DFT results

Within r²SCAN, substitutional Cu on Rh sites at the RhAl(110)/O-terminated α-quartz SiO$_2$(0001) coincidence interface (most favorable segregation site, 1 solute per 1.25 nm², supercell with 10:6 surface cells, rotation angle 0°, in-plane strains in SiO$_2$ of 0.9% and -1.1%) (remark: an idealized interface, with no sites tried inside the SiO2; the partner has distorted) is found to have a shortest Cu-Rh distance from the solute of 2.56 Å, a shortest Cu-Al distance from the solute of 2.81 Å, a shortest Cu-O distance from the solute of 3.13 Å, a Bader charge of the Cu solute of 0.10 e and a Voronoi volume of the Cu solute of 16.6 Å³.